Computed values

compound & space group & system & method & result & lab value \\
\hline
TiNi$_6$Ga intermetallic & P4/mmm, No. 123 & keeping the CoNi$_6$Ga lattice & PBEsol+DMFT & largest paramagnetic-state d-shell local moment at long times 0.110 Bohr magnetons; maximum instantaneous local moment of a d shell 1.603 Bohr magnetons; quasiparticle mass renormalisation 1.511 & - \\
wurtzite GaAs & P63mc & - & r2SCAN+D4 & onset of the high-absorption region (α ≥ 10/μm) 2.444 eV; R at 589 nm 34.32 %; optical constant n at 589 nm 3.815; extinction coefficient at 589 nm 0.219; optical constant n at 193 nm 1.395; extinction coefficient at 193 nm 2.859 & GaAs (F-43m): refractive index = 3.37 (near infrared) \\
K2NiF4-type Ca2GeO4 & I4/mmm & +0.5% uniaxial strain along [110] & hybrid DFT (HSE06) & average lateral strain -0.108 % & - \\
C40 VSi$_2$ & P6$_2$22, No. 180 & -1% [0001] uniaxial strain & DFT (PBEsol) & DOS within ~0.2 eV of E$_F$ 0.569 states/eV per atom; energy difference ΔE with respect to the unstrained lattice 1.749 meV/atom; σ$_{uniaxial}$ (tensile > 0) -4.635 GPa & - \\